DFT results

Crystal; Case; Theory; Remark; Result
B2 LuMg; -; r2SCAN + Boltzmann transport with electron-phonon scattering; this method missed its lab check on Hall coefficients for a constant mean free path; "ordinary Hall coefficient for ωcτ ≪ 1 at 295 K (RH < 0 for electrons) -1.40 ×10⁻¹⁰ m³/C; phonon-limited μH(295 K) 7.3 cm2/V·s"
extra Na atom in hydrogenated amorphous silicon carbide (SiC:H) with 42% H; charge +1, Fermi level at mid-gap, mean over cells' lowest sites; r2SCAN+rVV10 on r2SCAN geometries; "not checked against measurements; the glass is a bond-switching model"; "E_sol (ref. bulk Na) -0.06 eV; incorporation energy relative to an isolated Na atom -1.19 eV"